Simulation summary

With DFT (PBEsol), we obtain for Ba6InGaO10 (I-42m, no. 121) a frequency of the lowest Γ-point optical mode (negative values denote imaginary frequencies) of -43.63 cm-1.

Calculations on Ga3NPSb (P3m1, no. 156) (6 GPa) with hybrid DFT (HSE06) yield a frequency of the lowest Γ-point optical mode (negative values denote imaginary frequencies) of 42.72 cm-1.

With PET-MAD-S 1.6 (machine-learned potential), we obtain for Sn5S2Se3 (I4/mmm) a frequency of the lowest Γ-point optical mode (negative values denote imaginary frequencies) of -103.3 cm-1.

Calculations on Nb2MoRu (Fm-3m, no. 225) with PET-OMAD-S (machine-learned potential) yield a frequency of the lowest Γ-point optical mode (negative values denote imaginary frequencies) of 177.7 cm-1.

With N12, we obtain for Pd2InGa (P4/mmm, no. 123) a frequency of the lowest Γ-point optical mode (negative values denote imaginary frequencies) of 96.75 cm-1.

With DFT (r2SCAN), we obtain for LaThN2I (P2_1/m, no. 11) a frequency of the lowest Γ-point optical mode (negative values denote imaginary frequencies) of 36.27 cm-1.

With hybrid DFT (HSE06), we obtain for CaAu2 (Imma, no. 74) a frequency of the lowest Γ-point optical mode (negative values denote imaginary frequencies) of 42.29 cm-1.

Calculations on Ag2B2SeTe3 (C2, no. 5) (+3% (001) biaxial strain, out-of-plane dimension fixed) with DFT (r2SCAN) yield a frequency of the lowest Γ-point optical mode (negative values denote imaginary frequencies) of 28.55 cm-1, a relative permittivity εr (electronic contribution, averaged over directions) of 9.731 and a static refractive index n(0) averaged over directions of 3.119.

With DFT (r2SCAN), we obtain for TiMoN (P4/nmm, no. 129) (lattice parameters set to HfMoN values) a frequency of the lowest Γ-point optical mode (negative values denote imaginary frequencies) of 133.4 cm-1.

With DFT (LDA), we obtain for cadmium metasilicate (CdSiO3) (R-3, no. 148) a frequency of the lowest Γ-point optical mode (negative values denote imaginary frequencies) of 127.3 cm-1.

Calculations on Au5Cu (P4/mmm, no. 123) with DFT (PBEsol) yield a frequency of the lowest Γ-point optical mode (negative values denote imaginary frequencies) of 39.35 cm-1.

Calculations on Be2CdZn2S5 (R3m, no. 160) ((11-20)-plane biaxial strain: +2%) with MACE-MPA-0 (machine-learned potential) yield a frequency of the lowest Γ-point optical mode (negative values denote imaginary frequencies) of 42.92 cm-1.

Calculations on MgCdSSe (P6_3mc, no. 186) with DFT (PBEsol) yield a frequency of the lowest Γ-point optical mode (negative values denote imaginary frequencies) of 28.72 cm-1, a relative permittivity εr (electronic contribution, averaged over directions) of 5.617 and a static refractive index n(0) averaged over directions of 2.370.

Calculations on Li2SOH2 (Pmn2_1, no. 31) with hybrid DFT (HSE06) yield a frequency of the lowest Γ-point optical mode (negative values denote imaginary frequencies) of 114.1 cm-1.

With DFT (r2SCAN), we obtain for titanium dioxide (TiO2) (Fd-3m, no. 227) a frequency of the lowest Γ-point optical mode (negative values denote imaginary frequencies) of -124.5 cm-1.

Calculations on BeZnSeTe (R3m, no. 160) (+1.5% [1-100] uniaxial strain) with DFT (PBEsol) yield a frequency of the lowest Γ-point optical mode (negative values denote imaginary frequencies) of 60.30 cm-1, a relative permittivity εr (electronic contribution, averaged over directions) of 7.552 and a static refractive index n(0) averaged over directions of 2.748.

Calculations on In3Ga2P3Sb2 (R3m, no. 160) (uniaxial [1-100] strain of +3%, laterally clamped) with DFT (PBEsol) yield a frequency of the lowest Γ-point optical mode (negative values denote imaginary frequencies) of 26.40 cm-1.

With DFT (PBEsol), we obtain for Ti3TaAl4 (C2, no. 5) a frequency of the lowest Γ-point optical mode (negative values denote imaginary frequencies) of 104.0 cm-1, an electron-phonon coupling constant λ of 0.640 and an electron mean free path at 300 K of 1.895 nm.

Calculations on InGa4P3As2 (Imm2, no. 44) with PET-OMAD-S (machine-learned potential) yield a frequency of the lowest Γ-point optical mode (negative values denote imaginary frequencies) of 58.06 cm-1.

Calculations on Cs3RbTe2 (P-4m2) with DFT (PBEsol) yield a frequency of the lowest Γ-point optical mode (negative values denote imaginary frequencies) of 38.30 cm-1, a relative permittivity εr (electronic contribution, averaged over directions) of 3.625 and a static refractive index n(0) averaged over directions of 1.904.

With DFT (r2SCAN), we obtain for AuZn5 (P-62m, no. 189) (5 GPa) a frequency of the lowest Γ-point optical mode (negative values denote imaginary frequencies) of 96.25 cm-1.

Calculations on Mo2TiSi3 (Amm2, no. 38) (+0.75% [010] uniaxial strain) with hybrid DFT (HSE06) yield a frequency of the lowest Γ-point optical mode (negative values denote imaginary frequencies) of 120.9 cm-1.

With DFT (PBEsol), we obtain for GdSnC (P4/nmm, no. 129) (lattice parameters set to GdSnO values) a frequency of the lowest Γ-point optical mode (negative values denote imaginary frequencies) of 58.15 cm-1.

With PET-OMAD-S (machine-learned potential), we obtain for In2Al3AsBi4 (R3m, no. 160) (lattice parameters set to In2Al3AsSb4 values) a frequency of the lowest Γ-point optical mode (negative values denote imaginary frequencies) of 16.85 cm-1.